Calculated properties

Crystal	Symmetry	Method	Mean Bader effective charge QB of C [e]	Mean Bader effective charge QB of H [e]	Mean Bader effective charge QB of O [e]	Mean Bader effective charge QB of N [e]	Mean Bader effective charge QB of S [e]
C₁₆H₁₄N₂O₃S₂	P1̄	r2SCAN+rVV10	0.14	0.07	-1.32	-1.29	1.66